DFT results

compound & space group & case & method & remark & result \\
\hline
Sc4As3Se & Cmmm & - & r²SCAN & - & r2SCAN resistivity of a square wire of width 8 nm at 300 K, including any spin-orbit correction 32.3 μΩ cm; electron transport relaxation time τ$_{tr}$ at 300 K (Drude model, r2SCAN, incl. any SOC correction) 20.3 fs; phonon contribution to the resistivity at 77 K from Ziman's formula with the r2SCAN functional and any spin-orbit coupling (SOC) correction 1.69 μΩ cm; plasma energy ħω_p calculated with r2SCAN, including any SOC shift 3.83 eV; (1/ρ)(dρ/dT) of the phonon-limited resistivity at 300 K in r2SCAN with any SOC correction 0.386 % per K; r2SCAN electrical resistivity anisotropy ratio (max/min, including any SOC correction) 1.02 \\
ZrSn2O6 & Cmmm & (010) surface & r²SCAN & - & specific surface energy 1.32 J m⁻² \\
BaNNbO$_2$ & #144 & - & r2SCANh & - & electronic contribution to the dielectric constant 5.78; minimum optical phonon frequency at q = 0 101 cm⁻¹; top of the phonon spectrum at Γ with the LO–TO correction applied 952 cm⁻¹ \\
C$_4$NNb$_5$ & #87 & - & r²SCAN & - & cell volume per atom 11.2 A^3/atom \\
AlMoO$_3$ & #161 & - & r2SCAN+U & - & cell volume per atom 10.3 A^3/atom \\
moncheite (platinum ditelluride) & - & - & G0W0 from r2SCAN & - & hot-electron lifetime at 2 eV (G0W0) 5.2 fs; inelastic mean free path of electrons at 2 eV from one-shot GW 3.7 nm; inelastic mean free path of electrons at 5 eV from one-shot GW 2.2 nm; inelastic lifetime τ of 2 eV holes in the G0W0 approximation 10.7 fs; inelastic scattering length of holes at 2 eV in the G0W0 approximation 7.5 nm \\
Br$_3$O$_3$Ta$_2$ & #38 & gap: G0W0, wavelength: 421, thickness: 500 & r2SCAN with independent particles and G0W0's gap, at long wavelengths & - & zero-frequency IPA refractive index n(0) 1.88; Δn(ω→0) in the IPA 0.145 \\
CaGe$_2$Li$_2$Te$_4$ & #166 & - & HSE06 & - & computed E$_{gap}$ 2.09 eV \\
PbSc$_3$Te$_6$ & #148 & - & r²SCAN & - & cell volume per atom 34.1 A^3/atom \\
CdK$_2$P$_2$Zn & #25 & temperature: 300, mass of: P, mass: 10.0 & Boltzmann equation in r2SCAN+rVV10, with P's mass set to 10 & - & share of κ$_{lat}$ due to interband phonon tunnelling at 300 K (r2SCAN, Boltzmann equation, mass substitution on one element) 3.77 %; r2SCAN BTE 4ph share of heat-carrying phonon scattering at T = 300 K with mass substitution on one element 12.7 %; phonon mean free path at 50% cumulative lattice thermal conductivity at 300 K (BTE, r2SCAN, one element's mass changed) 20.9 nm; lattice thermal conductivity along the a axis at 300 K from the Boltzmann transport equation in r2SCAN with the atomic mass of one element changed 3.68 W/(m·K); r2SCAN lattice thermal conductivity κ$_{lat}$ in the b direction at 300 K from the Boltzmann transport equation with one element's mass altered 1.26 W/(m·K); κ$_{ph}$ ∥ c (300 K, phonon BTE, DFT-r2SCAN, modified mass for one element) 3.13 W/(m·K) \\
Ca$_3$N$_8$NaZr$_4$ & #166 & - & r²SCAN & the magnetic order is undecided & net magnetic moment μ 0.05 μB/atom \\
InBi2 & P-3m1 & - & LDA & - & calculated density 9.76 g/cm^3; E$_{hull}$ (compound itself excluded from the hull) 46 meV atom⁻¹; density of states at the Fermi level 0.50 per eV per atom \\
NaSr2Ta3O9 & P-3c1 & - & r²SCAN & - & spectral width of the transparent region above the lowest plasmon frequency 3.06 eV; spectral width of the hyperbolic region 0.00 eV; chroma C* 86; lightness in CIE L*a*b* colour space 51; a* (redness/greenness) 63; CIE b* 59 \\
copper ditelluride & #44 & - & PBEsol & - & ΔE$_f$ 0.12 eV per atom \\
Mg2InPN4 & Pmn21 & - & r²SCAN & - & lattice thermal conductivity along the a axis at 300 K from the Boltzmann transport equation with r2SCAN 33.16 W/(m·K); κ$_{lat}$,b (300 K, BTE, r2SCAN) 25.15 W/(m·K); lattice thermal conductivity κ$_L$ in the c direction at 300 K from the phonon BTE with the r2SCAN functional 33.76 W/(m·K); cutoff MFP giving half of the total lattice thermal conductivity at 300 K by the BTE with the r2SCAN meta-GGA 361.1 nm; isotope-pure κ$_{ph}$ at T = 300 K, averaged over directions (BTE, r2SCAN) 31.23 W/(m·K); 4ph scattering rate Γ$_{4ph}$ normalised by the total rate for heat-carrying modes at 300 K (BTE with r2SCAN force constants) 2.1 % \\
AgCa$_2$Cu$_2$LaO$_6$ & #123 & - & r²SCAN & - & cell volume per atom 12.9 A^3/atom \\
potassium dithioferrate(001) surface & #61 & - & r²SCAN & - & VBM depth below vacuum 5.03 eV \\
CPaRu$_3$ & #221 & - & r2SCAN+rVV10 & - & calculated density 12.75 g/cm^3; E$_{hull}$ (compound itself excluded from the hull) 110 meV atom⁻¹; cohesion energy 7.26 eV per atom; density of states at the Fermi level 0.54 per eV per atom \\
As$_3$BiCu$_3$La$_3$(13-41) surface & #161 & - & r²SCAN & may be polar & specific surface energy 0.92 J m⁻² \\
V$_6$W$_3$Zn & #123 & - & a learned potential, on a structure that the potential relaxed and DFT didn't & - & MLIP-relaxed volume (no DFT relaxation) 14.24 A^3/atom; formation energy from a machine-learning potential on its own relaxed structure without DFT relaxation -0.028 eV per atom; ML-potential decomposition energy (negative if stable, structure relaxed by the potential and not by DFT) 33 meV atom⁻¹ \\
TlAgBi2SnSe5 & R3m & - & r2SCAN+rVV10 & - & bulk modulus B$_0$ 51 GPa \\
GeMg$_2$Sb$_4$Sn(112) surface & #82 & - & r²SCAN & - & specific surface energy 0.48 J m⁻² \\
N$_2$ScTi & #141 & spin-orbit: if heavy & phonons alone in r2SCAN, at 300 K & - & phonon-limited electrical resistivity at 300 K 23.23 μΩ cm; electron MFP at 300 K (r²SCAN, incl. SOC correction if any) 4.8 nm \\
Bi$_5$LiLu$_4$MgPt$_4$ & #156 & - & r²SCAN & - & elastic shear modulus 38 GPa; Young's modulus 99 GPa \\
O$_6$Sn$_3$W & #2 & - & HSE06 & - & ΔE$_f$ -1.59 eV per atom \\
Cu$_3$Ga$_2$Sc & #164 & - & r²SCAN & - & spectral width of the hyperbolic region 0.00 eV; chroma C* 11; lightness in CIE L*a*b* colour space 78; a* (redness/greenness) 8; CIE b* 7; lowest plasma energy ħω_p over all polarisations 5.64 eV \\
barium orthotitanate(100) surface & #42 & - & PBEsol & - & VBM depth below vacuum 3.39 eV \\
O$_{26}$SbTa$_3$Zr$_8$(11-6) surface & #5 & - & r²SCAN & - & specific surface energy 1.37 J m⁻² \\
CaHf$_2$LuN$_4$(01-15) surface & #166 & - & r²SCAN & - & WF 2.13 eV \\
thallium bismuth selenide & #123 & - & r2SCAN+rVV10 & - & unscreened plasma frequency along a 3.57 eV; intraband plasma frequency for b-axis polarisation 3.57 eV; c-axis plasma frequency 4.00 eV; ħω_p (largest principal component) 4.00 eV \\
Cu$_2$NiO$_4$Ti & #12 & - & r2SCAN+U & - & bulk modulus B$_0$ 151 GPa \\
OsSSe$_2$Th & #62 & - & HSE06+D3 & - & net magnetic moment μ 0.00 μB/atom \\